Simulation summary

1. Y$_{3}$Ag$_{2}$Al$_{7}$(0001) slab (#166), YAg$_{2}$ termination above 3 Al and, on the other side, 3 Al termination above Y: r2SCAN meta-GGA surface energy γ̄ (mean of top and bottom surfaces) 1.25 J/m2, average of the principal surface stresses (mean of both faces, tension positive) 1.5 N/m
2. YNiSi$_{3}$(001) slab (#65), NiSi$_{2}$ termination above YSi and, on the other side, YSi termination above NiSi$_{2}$: r2SCAN meta-GGA surface energy γ̄ (mean of top and bottom surfaces) 1.77 J/m2, average of the principal surface stresses (mean of both faces, tension positive) 1.5 N/m
3. Ba$_{9}$Nb$_{10}$O$_{30}$(100) slab (#2), a half layer of O termination above BaNb$_{2}$O$_{2}$ and, on the other side, a half layer of O termination above Ba$_{2}$Nb$_{2}$O$_{2}$, 4 O, Ba$_{2}$Nb$_{2}$O$_{2}$, 4 O, Ba$_{2}$Nb$_{2}$O$_{2}$, 4 O and Ba$_{2}$Nb$_{2}$O$_{2}$: r2SCAN meta-GGA surface energy γ̄ (mean of top and bottom surfaces) 1.41 J/m2, average of the principal surface stresses (mean of both faces, tension positive) -0.7 N/m
4. La$_{2}$Mg$_{4}$PtAg(001) slab (#38), La termination above 2 Mg and Pt and, on the other side, La termination above 2 Mg and Ag: r2SCAN meta-GGA surface energy γ̄ (mean of top and bottom surfaces) 0.93 J/m2, average of the principal surface stresses (mean of both faces, tension positive) 1.0 N/m
5. Sc$_{2}$Mn$_{3}$Ru(110) slab (#12), Mn termination above Sc and, on the other side, Sc termination above Mn$_{2}$Ru: r2SCAN meta-GGA surface energy γ̄ (mean of top and bottom surfaces) 1.89 J/m2, average of the principal surface stresses (mean of both faces, tension positive) 0.7 N/m
6. Sc3Mg4Al (Immm), (013) surface, ending in Sc over Sc and Mg and, on the other side, ending in Sc over Mg: r2SCAN meta-GGA surface energy γ̄ (mean of top and bottom surfaces) 1.19 J/m2, average of the principal surface stresses (mean of both faces, tension positive) 1.3 N/m
7. Ca$_{8}$Sb$_{5}$Te(110) slab (#82), a half layer of Te termination above Ca: r2SCAN+rVV10 surface energy γ̄ (mean of top and bottom surfaces) 0.88 J/m2, average of the principal surface stresses (mean of both faces, tension positive) -0.1 N/m
8. BiHgN(010) slab (#2), Bi$_{2}$Hg termination above Hg and, on the other side, 4 N termination above Bi$_{2}$Hg: r2SCAN+rVV10 surface energy γ̄ (mean of top and bottom surfaces) 0.057 J/m2, cleavage energy E$_{cl}$ 7.1 meV/Å^2, average of the principal surface stresses (mean of both faces, tension positive) -0.1 N/m
9. Ca$_{2}$In(100) slab (#62), Ca termination above In and, on the other side, Ca termination above Ca: r2SCAN meta-GGA surface energy γ̄ (mean of top and bottom surfaces) 0.63 J/m2, average of the principal surface stresses (mean of both faces, tension positive) 0.3 N/m
10. Ba$_{2}$IrO$_{6}$(10$\bar{1}$1) slab (#186), Ba termination above O and, on the other side, Ba termination above 3 O: r2SCAN meta-GGA surface energy γ̄ (mean of top and bottom surfaces) 0.62 J/m2, average of the principal surface stresses (mean of both faces, tension positive) 0.5 N/m
11. YSc$_{2}$InO(101) slab (#123), YSc termination above ScInO and, on the other side, ScInO termination above YSc: r2SCAN meta-GGA surface energy γ̄ (mean of top and bottom surfaces) 1.39 J/m2, average of the principal surface stresses (mean of both faces, tension positive) 1.6 N/m
12. NbO$_{2}$(100) slab (#88), 2 O termination above Nb and, on the other side, O termination above O and Nb: r2SCAN meta-GGA surface energy γ̄ (mean of top and bottom surfaces) 1.20 J/m2, average of the principal surface stresses (mean of both faces, tension positive) -0.1 N/m
13. HoIrIn(0001) slab (#189), Ir$_{2}$In$_{3}$ termination above Ho$_{3}$Ir and, on the other side, Ho$_{3}$Ir termination above Ir$_{2}$In$_{3}$: r2SCAN meta-GGA surface energy γ̄ (mean of top and bottom surfaces) 1.42 J/m2, average of the principal surface stresses (mean of both faces, tension positive) 0.8 N/m
14. MgHgCd$_{2}$Se$_{4}$(110) slab (#121), MgHgSe$_{2}$ termination above Cd$_{2}$Se$_{2}$ and, on the other side, Cd$_{2}$Se$_{2}$ termination above MgHgSe$_{2}$: r2SCAN+rVV10 surface energy γ̄ (mean of top and bottom surfaces) 0.47 J/m2, average of the principal surface stresses (mean of both faces, tension positive) 0.3 N/m
15. Ba6ZrS8 (Fm-3m), (210) surface, ending in S over 2 Ba (out of Ba4S2) and S and, on the other side, ending in Ba2S2 (out of Ba4S2) over S: r2SCAN+rVV10 surface energy γ̄ (mean of top and bottom surfaces) 0.64 J/m2, occupied surface-state energy referenced to the valence band top 0.65 eV, average of the principal surface stresses (mean of both faces, tension positive) 0.3 N/m
16. HgCd$_{4}$Te$_{5}$(11$\bar{2}$3) slab (#160), Te termination above Cd, Te, Cd, Te, Cd, Te and Cd and, on the other side, Hg termination above Te: r2SCAN+rVV10 surface energy γ̄ (mean of top and bottom surfaces) 0.40 J/m2, average of the principal surface stresses (mean of both faces, tension positive) 0.2 N/m
17. Y$_{3}$Mg$_{3}$PdGa$_{2}$(10$\bar{1}$0) slab (#189), a half layer of Mg termination above Ga and, on the other side, a half layer of Mg termination above YMgPd: r2SCAN meta-GGA surface energy γ̄ (mean of top and bottom surfaces) 1.29 J/m2, average of the principal surface stresses (mean of both faces, tension positive) 0.7 N/m
18. La2Mn3Cu9P7 (P-6), (21-31) surface, ending in P over Mn2CuP3 and, on the other side, ending in P over Cu2P, P and LaMnCu3: r2SCAN meta-GGA surface energy γ̄ (mean of top and bottom surfaces) 0.97 J/m2, average of the principal surface stresses (mean of both faces, tension positive) 1.4 N/m
19. Cu2Ga2Te3Se (C2), (11-1) surface, ending in CuGaTeSe over GaTe and, on the other side, ending in CuTe over GaTe: r2SCAN+rVV10 surface energy γ̄ (mean of top and bottom surfaces) 0.51 J/m2, average of the principal surface stresses (mean of both faces, tension positive) 0.4 N/m
20. W$_{3}$Mo(010) slab (#10), WMo termination above 2 W and, on the other side, 2 W termination above WMo: r2SCAN meta-GGA surface energy γ̄ (mean of top and bottom surfaces) 3.41 J/m2, average of the principal surface stresses (mean of both faces, tension positive) 4.1 N/m
21. orthorhombic Ba4Y2Cu6O13 (010) surface (Pmmm), outermost layer Ba (out of Ba2YO2), subsurface Cu3O5, Ba2YO2 and Cu3O4 and, on the other side, outermost layer BaYO2 (out of Ba2YO2), subsurface Cu3O4: r2SCAN meta-GGA surface energy γ̄ (mean of top and bottom surfaces) 1.15 J/m2, average of the principal surface stresses (mean of both faces, tension positive) 1.4 N/m
22. Ta$_{4}$C$_{3}$(0001) slab (#160), Ta termination above C and, on the other side, Ta termination above C, Ta and C: r2SCAN meta-GGA surface energy γ̄ (mean of top and bottom surfaces) 2.81 J/m2, average of the principal surface stresses (mean of both faces, tension positive) 2.2 N/m
23. Sc$_{4}$CN(101) slab (#10), Sc termination above C and, on the other side, Sc termination above N: r2SCAN meta-GGA surface energy γ̄ (mean of top and bottom surfaces) 1.31 J/m2, average of the principal surface stresses (mean of both faces, tension positive) 1.4 N/m
24. CaCu5-type LaCu5 (P6/mmm), (10-11) surface, ending in Cu over Cu and LaCu2 and, on the other side, ending in Cu over LaCu2: r2SCAN meta-GGA surface energy γ̄ (mean of top and bottom surfaces) 1.37 J/m2, average of the principal surface stresses (mean of both faces, tension positive) 1.4 N/m